{"compound": "O at an interstitial site in low-density amorphous InGaZnO4, ρ = 5.53 g cm⁻³", "system": "at a site where it rests at charge 0 as a peroxide ion, with O bonded to Zn at 2.06 Å, Ga at 2.23 Å, In at 2.43 Å, and O bonded to Zn at 2.03 Å, In at 2.19 Å", "method": "HISS", "remark": "a learned potential made the glass; not checked against measurements, and a related check on crystals missed; a single hole may be bound too weakly; one site in one model", "(0/-1) acceptor level below the conduction band [eV]": 1.61, "(-1/-2) double acceptor level below the conduction band [eV]": 1.11, "(0/-1) acceptor level above the valence band [eV]": 1.96, "(-1/-2) double acceptor level above the valence band [eV]": 2.46}